{"formula": "diamond cubic elemental silicon", "sg": "Fd3̄m", "case": "Al_{Si}–Se_{Si} pair, charge 0, spin 1/2, about C3v symmetry, nucleus: Si with 4 Si at 2.36 Å, 4.5 Å from the atom with the most spin, mean of 3 alike", "xc": "r2SCAN on HSE06 geometries", "remark": "probably depends on the cell's size; the isotropic part lacks core polarization", "²⁹Si isotropic hyperfine coupling constant [MHz]": -9.02, "²⁹Si dipolar hyperfine coupling T (A∥ = a_iso + 2T) [MHz]": 0.08}
{"formula": "4H-SiC", "sg": "P63mc", "case": "interstitial Ir, 4H polytype, charge +2, spin 1/2, about Cs symmetry, nucleus: Si with 4 C at 1.85 to 1.94 Å, 2.68 Å from the atom with the most spin", "xc": "HSE06", "remark": "this charge is never the stable one; sensitive to the k-mesh; the isotropic part lacks core polarization", "²⁹Si isotropic hyperfine coupling constant [MHz]": -25.2, "²⁹Si dipolar hyperfine coupling T (A∥ = a_iso + 2T) [MHz]": -1.42}
{"formula": "disilicon dinitride oxide", "sg": "Cmc2₁", "case": "vanadium incorporated on the Si sublattice, charge -1, spin 1, about C1 symmetry, nucleus: Si with 1 O at 1.64 Å and 3 N at 1.67 to 1.74 Å, 3.0 Å from the atom with the most spin, mean of 2 alike", "xc": "HSE06", "remark": "the isotropic part lacks core polarization", "²⁹Si isotropic hyperfine coupling constant [MHz]": -12.0, "²⁹Si dipolar hyperfine coupling T (A∥ = a_iso + 2T) [MHz]": -0.78}
{"formula": "2H-aluminium nitride", "case": "Be_{Al}–Si_{Al} pair, charge +1, spin 1/2, about Cs symmetry, nucleus: Si with 4 N at 1.77 to 1.78 Å, part of the defect, 4.97 Å from the atom with the most spin", "xc": "r2SCAN on HSE06 geometries", "remark": "the isotropic part lacks core polarization", "²⁹Si isotropic hyperfine coupling constant [MHz]": -0.67, "²⁹Si dipolar hyperfine coupling T (A∥ = a_iso + 2T) [MHz]": -0.37}
{"formula": "hafnon (hafnium(IV) silicate)", "case": "Al_{Si}–Si_{Hf} pair, charge 0, spin 1/2, about C1 symmetry, nucleus: Si with 6 O at 1.78 to 1.93 Å and 1 Si at 2.62 Å, part of the defect, 1.78 Å from the atom with the most spin", "xc": "HSE06", "remark": "a lower, rearranged state exists; the isotropic part lacks core polarization", "²⁹Si isotropic hyperfine coupling constant [MHz]": 20.5, "²⁹Si dipolar hyperfine coupling T (A∥ = a_iso + 2T) [MHz]": -0.41}
{"formula": "low quartz (silicon(IV) oxide)", "case": "N_{O}–Zr_{Si} pair, charge +2, spin 1/2, about C1 symmetry, nucleus: Si with 3 O at 1.58 to 1.69 Å and 1 N at 1.79 Å, 1.79 Å from the atom with the most spin", "xc": "HSE06", "remark": "the isotropic part lacks core polarization", "²⁹Si isotropic hyperfine coupling constant [MHz]": 14.7, "²⁹Si dipolar hyperfine coupling T (A∥ = a_iso + 2T) [MHz]": -1.63}
{"formula": "zirconium(IV) silicate", "sg": "I4₁/amd", "case": "N_{O}–V_{O} pair, charge +2, spin 1/2, about Cs symmetry, nucleus: Si with 3 O at 1.63 Å and 1 N at 1.77 Å, 1.77 Å from the atom with the most spin", "xc": "r2SCAN on HSE06 geometries", "remark": "the isotropic part lacks core polarization", "²⁹Si isotropic hyperfine coupling constant [MHz]": 33.0, "²⁹Si dipolar hyperfine coupling T (A∥ = a_iso + 2T) [MHz]": 0.90}
{"formula": "zinc-blende SiGe", "sg": "F4̄3m", "case": "vanadium interstitial, an ordered alloy, charge +1, spin 2, about Td symmetry, nucleus: Si with 4 Ge at 2.40 Å, 9.91 Å from the atom with the most spin, mean of 12 alike", "xc": "r2SCAN on HSE06 geometries", "remark": "the ground state is unsure; a mean over unlike nuclei or directions; the isotropic part lacks core polarization", "²⁹Si isotropic hyperfine coupling constant [MHz]": -0.63, "²⁹Si dipolar hyperfine coupling T (A∥ = a_iso + 2T) [MHz]": -0.03}
{"formula": "β-trisilicon tetranitride", "case": "C_{Si}–Mg_{Si} pair, charge -1, spin 1/2, about C1 symmetry, nucleus: Si with 4 N at 1.68 to 1.75 Å, 3.24 Å from the atom with the most spin", "xc": "HSE06", "remark": "the isotropic part lacks core polarization", "²⁹Si isotropic hyperfine coupling constant [MHz]": 11.4, "²⁹Si dipolar hyperfine coupling T (A∥ = a_iso + 2T) [MHz]": -0.67}